{"formula": "splitting of surface-bound CH3CH2OH into surface-bound CH3CHOH and H on the molybdenum (110) surface already carrying 2.3 ethylcyclopentadienyl ligands per square nanometer", "case": "1.75 nm² cell", "xc": "optB88-vdW//rev-vdW-DF2", "remark": "the same calculation in rev-vdW-DF2 missed its lab check on clean surfaces' barriers; it binds differently on the clean surface; the clean surface's cell may differ in width", "energy of the transition state less that on the clean surface, both relative to the gas [eV]": 0.63}
{"formula": "reaction Ir(MeCp)(cod)* → Ir(MeCp)* + cod* on Ir(111) precovered with 5.6 CO per nm²", "case": "1.61 nm² cell, cod: 1,5-cyclooctadiene", "xc": "RPBE//rev-vdW-DF2", "remark": "a lower path, on which other bonds change too, may exist; DFT didn't follow the whole path; the clean surface's value is doubtful", "energy of the transition state less that on the clean surface, both relative to the gas [eV]": 0.84}